Computed values

| Formula | Case | Method | d(Si–H) for the bond to the leaving group [Å] | Imaginary frequency (absolute value) [cm-1] |
|---|---|---|---|---|
| fourth transition state in the aqueous cleavage of the Si-H bond of SiH2(NH2)-H (a cluster model of hydrogen-rich nitride or polysilazane) by HF2⁻ | 3 further explicit waters, etchant at 1 mol/L, associative path; at this point: H transfer | B3LYP-D4/C-PCM | 3.540 | 991 |